Computed values

## Cu3Mo2O9 in P-1, Br substituting for O (site 3 of 9), 1 in 18
HSE06 results
theoretical largest energy gap near the Fermi level: 2.234 eV
theoretical E_LUMO − E_HOMO: 0.410 eV
net μ_spin per cell: 5 μ_B
largest on-site spin moment: 0.758 μ_B

## BaCu3O4 in Cmmm, Ag substituting for Cu (site 2 of 2), 1 in 12
r2SCAN+D4 results
net μ_spin per cell: 4 μ_B
largest on-site spin moment: 0.575 μ_B